Formula & Symmetry & Case & Method & Remark & Result & measured \\
\hline
non-crystalline In–Ga–Zn oxide with [In]:[Ga]:[Zn] = 5:1:3 & - & O atom (bonded to 3 In and 1 Zn at 1.92 to 2.27 Å), non-defective cell, melt-quench realization 1 & r2SCAN meta-GGA & such values missed their lab check; a learned potential made the glass; the sign means little, as η is near 1 & ¹⁷O quadrupole coupling C_Q (eQV_zz/h) 1.46 MHz; η$_{Q}$ 0.91 & - \\
wurtzite GaN & P63mc & Ir on Ga's site, net spin 1 μB at charge +1 and 2 μB at charge 0 & HSE06 hybrid DFT & such values missed their lab check & reorganisation energy λ for q = +1, starting at the q = 0 equilibrium geometry 0.61 eV; HR factor, q = +1, starting at the q = 0 geometry 13; energy of the effective phonon mode at charge +1, 1D configuration coordinate for the +1/0 transition 39 meV; reorganisation energy λ for q = 0, starting at the q = +1 equilibrium geometry 0.61 eV; HR factor, q = 0, starting at the q = +1 geometry 14; energy of the effective phonon mode at charge 0, 1D configuration coordinate for the +1/0 transition 38 meV & - \\
cyclo[C(CH)CCHCHCH]* + * → cyclo[C(C)CCHCHCH]* + H* on Al$_{3}$Sc(111) (Al/Sc-terminated) & - & - & RPBE//rev-vdW-DF2 & - & intrinsic activation energy of the surface step, from the adsorbed reactant 1.36 eV & - \\
CH$_{3}$CO(ads) → CH$_{3}$(ads) + CO(ads) on Ru(0001) & - & - & RPBE//rev-vdW-DF2 & - & intrinsic activation energy of the surface step, from the adsorbed reactant 1.06 eV & - \\
corundum (alumina) & - & interstitial Cu atom, charge 0, spin 1/2, about C1 symmetry, nucleus: Cu with 6 O at 2.01 to 2.35 Å and 2 Al at 2.12 to 2.28 Å, part of the defect, 2.12 Å from the atom with the most spin & PBEsol on HSE06 geometries & not checked against measurements; this charge is never the stable one & e²Qq/h for ⁶³Cu -10.4 MHz & - \\
loss of one Cl atom from adsorbed SiClI$_{2}$ to the surface, forming SiI$_{2}$* and Cl*, on Si-terminated MoSi$_{2}$(112) in the tetragonal phase & - & - & RPBE//rev-vdW-DF2 & the saddle is mainly another motion than the bond's breaking & intrinsic activation energy of the surface step, from the adsorbed reactant 0.25 eV & - \\
gas-phase dissociative electron attachment e⁻ + HfCl2(OMe) → HfCl(OMe)⁻ + Cl & - & - & PBE0-D3(BJ)//ωB97X-D3(BJ) & not checked against measurements & thermochemical threshold E$_{th}$(0 K) 4.46 eV & - \\
single Mo adatom on free-standing pristine monolayer 1H-MoS$_{2}$ under 4% biaxial tensile strain & - & adsorbed state, 81-atom supercell of the sheet & HSE06+rVV10 on r2SCAN+rVV10 geometries & the spin state depends on the k-mesh & HOMO energy referenced to vacuum at the atom-bearing face -4.93 eV; LUMO level, with the atom-side vacuum level as zero -4.54 eV & - \\
wurtzite Al$_{0.75}$Sc$_{0.25}$N doped with Mg on 6.25% of cation sites and charge-compensated by vacancies on 2.08% of the N sites & - & no applied stress, one SQS realization with cell contents Al$_{33}$Sc$_{12}$Mg$_{3}$N$_{47}$ & r2SCAN meta-GGA & the same calculation in r2SCAN+rVV10 missed its lab check & in-plane optical dielectric constant (perpendicular to c) 4.84; high-frequency relative permittivity ε$_{∞}$ along c 5.11 & - \\
isolated neutral O–Ge atom pair & - & most stable electronic state found within the spin-unrestricted approach & scalar-relativistic CCSD(T) & unlike r2SCAN's & number of spin-up minus spin-down electrons with the atoms 0.5 Å apart 0.00 & - \\
α-PbO$_{2}$-structured TiO$_{2}$ with 5 Hf replacing Ti for every 8 formula units & - & one SQS supercell relaxed to zero stress, P1 symmetry & r2SCAN+rVV10 & not checked against measurements; the α-PbO2-type cell's phonons weren't tested & shortest lattice parameter 4.792 Å; middle value of the three lattice constants 5.065 Å; length of the longest cell axis 5.636 Å; V/Z 34.20 Å³; greatest distance of any atom from its ideal site 0.23 Å & - \\
non-crystalline In–Ga–Zn oxide with [In]:[Ga]:[Zn] = 2:1:1 & - & O atom (bonded to 2 In and 1 Zn at 1.90 to 2.05 Å), non-defective cell, melt-quench realization 2 & LAK on r2SCAN geometries & such values missed their lab check; a learned potential made the glass & ¹⁷O quadrupole coupling C_Q (eQV_zz/h) 3.86 MHz & - \\
gaseous SiH3(CH2Ph) & - & name: (benzyl)silane & ωB97X-D3(BJ) & - & central atom–ligand distance d(Si–H) 1.487 Å; central atom–ligand distance d(Si–C) 1.881 Å; smallest C–Si–H bond angle 110 deg; largest angle subtended at Si by C and H 111 deg; angle H-Si-H 109 deg & - \\
Nb$_{2}$CAs MAX phase & - & relaxed using the r2SCAN functional & r2SCAN meta-GGA & - & Sharvin conductance per unit area through the (0001) plane 0.644 ×10¹⁵ S/m²; Sharvin conductance per unit area through the (10$\bar{1}$0) plane 0.556 ×10¹⁵ S/m²; Sharvin conductance per unit area through the (11$\bar{2}$0) plane 0.558 ×10¹⁵ S/m²; Sharvin conductance per unit area through the (10$\bar{1}$1) plane 0.566 ×10¹⁵ S/m² & - \\
cubic silicon carbide (SiC) & #216 & coherent twin boundary with (111) as the twin plane, ortho-twin, one boundary per 35 Å & TASK on r2SCAN geometries & not checked against measurements; a shift away from the gap comes only from the repetition; not converged with the faults' spacing & calculated BGN -0.051 eV; valence band edge shift with respect to the perfect crystal 0.020 eV; CBM shift relative to the perfect crystal 0.071 eV & - \\
tetragonal (P42/nmc) HfO2 with Al on 12.5% of the cation sites, Ti on 6.25% of the cation sites and compensating vacancies on 3.12% of the O sites & - & stress-free, one quasi-random Hf26Al4Ti2O62 cell & DFT (PBEsol) & not checked against measurements; the tetragonal cell is distorted, and is tetragonal only on average & mean optical dielectric constant 4.99 & - \\
polar orthorhombic (Pca21) Hf$_{0.5}$Zr$_{0.5}$O$_{2}$ with Te on 3.12% of the cation sites & - & no applied stress, one SQS realization with cell contents Zr$_{16}$Hf$_{15}$TeO$_{64}$ & DFT (PBEsol) & not checked against measurements & cell length a 5.254 Å; lattice constant b 5.042 Å; cell length c 5.063 Å & - \\
Zn at the Σ13 (510) symmetric tilt grain boundary about [001] in bcc Mo & - & energetically preferred site, 0.76 nm² of boundary area per solute atom & r2SCAN meta-GGA & - & distance between the zinc solute and its closest molybdenum neighbor 2.55 Å; Bader charge on the Zn solute atom -0.33 e; Zn solute Voronoi volume 15.6 Å³ & - \\
clean Si(001)-(2×1) apart from the reaction site & - & reaction SiH3* → SiH2* + H* (decomposition of an adsorbed fragment; the group's H moves to a surface Si atom that is three or more bonds from its site, and its Si atom bonds to a surface Ge atom that is bonded to its site) at the two atoms of one dimer (Si-SiH3 and Ge-H), 2.36 nm² surface cell & HSE06-D3(BJ)//r2SCAN+rVV10 & r2SCAN+rVV10 missed its lab check on barriers; a bare dimer is flat rather than buckled in some state; a lower path may exist; a spin crossing wasn't calculated; a structure isn't fully relaxed; its electronic state is in doubt & barrier height 1.04 eV; reverse barrier height E$_{b}$,rev 0.96 eV & - \\
clean C54-TiSi$_{2}$(001) & - & surface Si atom (bonded to 4 Ti and 3 Si, and to Si of the adsorbate; level with the adsorbate-free surface's top heavy atom) beside reacted SiH2(NHtBu)2 (split into C8H21N2Si (on Si and Ti) and H (on Si)), areal coverage of 0.64 per square nanometer & r2SCAN+rVV10 & the thin slab distorts; the surface is metastable, as it has a lower form; other products may be lower & d$_{min}$(Si–Ti) 2.50 Å; Si-Ti bond length (max) 2.84 Å; shortest Si–Si bond 2.54 Å; upper end of the Si–Si bond-length range 2.60 Å; Si–Si bond length to the adsorbate 2.30 Å & - \\
monoclinic Mo$_{4}$O$_{11}$ & - & - & RPBE//rev-vdW-DF2 & not checked against measurements; has imaginary modes & formation enthalpy -1.9 eV atom⁻¹ & formation enthalpy -2834 kJ/mol (mP60, single crystal, 298.15 K, derived from peritectic phase equilibrium) \\
HCOOH/a-SiO$_{2}$ (dried surface, strained exposed Si, 1.4 free OH nm⁻²) & - & coverage 0.69 per nm², reacted: split into CHO2 (on Si) and H (on O), 1 O-H bond opened & r2SCAN+rVV10 & this method missed its lab check; one small patch, and a learned potential made the glass; the surface is metastable, as it has a lower form; other products may be lower & reactive adsorption energy E$_{ads}$ vs. gas-phase adsorbate (more negative = stronger binding) -2.85 eV & - \\
underdense amorphous InGaZnO$_{4}$ of density 5.53 g/cm³ & - & Zn atom (bonded to 4 O; 2.48 Å from the defect) at an O vacancy holding one H (charge +1; as H on metal; the missing O was bonded to 1 Ga and 2 Zn; nearest metals Zn at 2.1 Å, Ga at 2.2 Å, Zn at 2.5 Å, Zn at 3.3 Å and Ga at 3.8 Å) & r2SCAN meta-GGA & not checked against measurements; a learned potential made the glass; includes a lasting rearrangement of the glass; without the cell's charged background, about 0.2 eV higher per unit of positive charge; with the core hole its sign may differ & ΔE$_{B}$(Zn 1s, initial state) with respect to the pristine-film Zn average 0.20 eV; Zn 1s binding energy shift in the initial-state approximation, relative to the same atom without the defect 0.58 eV & - \\
amorphous In-Ga-Zn oxide (In:Ga:Zn = 1:1:2) & - & Zn atom (bonded to 4 O; 3.85 Å from the defect) at interstitial H (charge -1; as H on metal; nearest metals Zn at 1.7 Å, Zn at 1.7 Å, Ga at 2.5 Å, Zn at 3.0 Å and Ga at 3.2 Å) & HSE06 on r2SCAN geometries & such values missed their lab check; a learned potential made the glass; usually not the lowest form at this charge & C_Q(⁶⁷Zn) -20.8 MHz & - \\